{"formula": "Ta₂B (001)/PrOBr (001)", "xc": "r2SCAN+rVV10", "shortest film–substrate distance [Å]": 2.90, "interface dipole potential step ΔV [eV]": 1.54}
{"formula": "film of TiB (001) on SrTiO₃ (100)", "xc": "r2SCAN+rVV10 with HSE06 band edges", "remark": "this method failed a lab check: a barrier's change between two metals on one substrate", "electron Schottky barrier [eV]": 0.27, "hole Schottky barrier [eV]": 3.06}
{"formula": "NiSi₂/ZnTe (110) stack", "xc": "DFT-r2SCAN", "interfacial energy [J/m²]": 1.14}
{"formula": "Co₂FeAl (111)/Zn (0001)", "xc": "r2SCAN+rVV10", "work of separation (WoS) [J/m²]": 3.48, "shortest film–substrate distance [Å]": 2.38, "work function difference (Co₂FeAl minus Zn) [eV]": -0.21}
{"formula": "single-layer MoTe₂ supported on Cu₃Au (111)", "xc": "r2SCAN+rVV10", "W_ad (unrelaxed) [J/m²]": 0.906, "interlayer distance [Å]": 2.653, "contact work function [eV]": 4.937, "change in E_vac after adding the 2D layer [eV]": -0.724}
{"formula": "YIr₂/c-BN (001) stack", "xc": "DFT-r2SCAN", "interfacial energy [J/m²]": 3.43}
{"formula": "interface of InAs with GaP₁₋ₓSbₓ (x = 0.9375), pseudomorphic on InAs(110)", "xc": "HSE06+SOC", "conduction band offset (GaP₀.₀₆₂₅Sb₀.₉₃₇₅ relative to InAs) [eV]": 0.840, "valence band offset (InAs relative to GaP₀.₀₆₂₅Sb₀.₉₃₇₅) [eV]": -0.578, "calculated band gap of InAs [eV]": 0.300, "calculated band gap of GaP₀.₀₆₂₅Sb₀.₉₃₇₅ [eV]": 0.563}
{"formula": "NbIr/c-BN (110) stack", "xc": "r2SCAN with HSE06 band edges", "remark": "this method failed its lab check", "electron Schottky barrier [eV]": 3.10, "hole Schottky barrier [eV]": 2.68}
{"formula": "I4/m Ti4O5(001) on Im-3m Cr(100)", "xc": "r2SCAN+rVV10", "work of separation (WoS) [J/m²]": 3.76, "shortest film–substrate distance [Å]": 2.00, "work function difference (Ti₄O₅ minus Cr) [eV]": -1.72}
{"formula": "crystalline Os3Tc on amorphous Al2O3 with 4.5 O/nm² between them", "xc": "DFT-r2SCAN", "remark": "a learned potential made the glass", "vacuum work function of the electrode cleaved from the insulator [eV]": 5.654, "W_sep (unrelaxed) [J/m²]": 1.386}
{"formula": "Y₃Ge₅/ZnSe (001) stack", "xc": "DFT-r2SCAN", "interfacial energy [J/m²]": -0.96}
{"formula": "Na₂Se (111)/hexagonal CdS (0001)A heterojunction", "xc": "r2SCAN+rVV10 with HSE06 band edges", "valence band offset (Na₂Se relative to CdS) [eV]": -0.38, "conduction band offset (Na₂Se relative to CdS) [eV]": 0.38}
{"formula": "amorphous Ga0.6Zr0.4O1.7 on Si", "xc": "dielectric-dependent PBE0", "remark": "a learned potential made the glass; this method failed its lab check", "calculated band gap of the dielectric [eV]": 5.289}
{"formula": "SrNb₂O₆ (010)/La₂TiO₅ (001) heterojunction", "xc": "r2SCAN+rVV10 with HSE06 band edges", "valence band offset (SrNb₂O₆ relative to La₂TiO₅) [eV]": -0.76, "conduction band offset (SrNb₂O₆ relative to La₂TiO₅) [eV]": -1.34}
{"formula": "WSi₂/CdS (101̄0) stack", "xc": "r2SCAN with HSE06 band edges", "remark": "this method failed a lab check: a barrier's change between two contacts on one III–V crystal; this method failed a lab check: a barrier's change between two nitrides or other such compounds on Si or Ge", "electron Schottky barrier [eV]": 0.20, "hole Schottky barrier [eV]": 1.96}
{"formula": "crystalline NbPt on amorphous ZrO₂", "xc": "DFT-r2SCAN", "remark": "a learned potential made the glass", "vacuum work function of the electrode cleaved from the insulator [eV]": 4.321, "W_sep (unrelaxed) [J/m²]": 3.468}